When ZnTeO₄ [P2/c, #13] is calculated with hybrid DFT (HSE06) (remark: without LO-TO splitting), the ω_max(Γ) is 813 1/cm. We ran HSE06+BSE on strontium orthogermanate (Sr₂GeO₄) [I4/mmm, #139] and found that its 589 nm refractive index with excitonic contributions included is 2.045. We ran DFT-PBEsol on Si2CGe [P-4m2] (at 10 GPa) and found that its DOS within ~0.2 eV of EF is 0.226 states/eV per atom, its average Fermi velocity is 5.965 10⁵ m/s, its direction-averaged ωp is 4.206 eV, its ωp (basal plane) is 4.689 eV, its Drude plasma energy ħω_p along the c axis is 3.017 eV and its ⟨ρλ⟩ (orientational average) is 18.91 10⁻¹⁶ Ω m². When the lanthanum gold silicide LaAuSi [P6₃mc, #186] is calculated with DFT-PBEsol (remark: without LO-TO splitting), the ω_max(Γ) is 288 1/cm. When B3GaSb4 [P3m1] is calculated with DFT-PBEsol, the mean atomic volume is 20.1 Å³ per atom. When In₃AlN₃P [P3m1, #156] is calculated with hybrid DFT (HSE06), the mean atomic volume is 16.5 Å³ per atom. We ran GFN1-xTB (tight binding) on Sn₂Ge₄SiC [Fmm2, #42] (+1.6% uniaxial deformation along [001]) (remark: without LO-TO splitting) and found that its ω_max(Γ) is 502 1/cm. When LaYTa2O8 [P2] is calculated with DFT (r2SCAN) (remark: without LO-TO splitting), the ω_max(Γ) is 804 1/cm.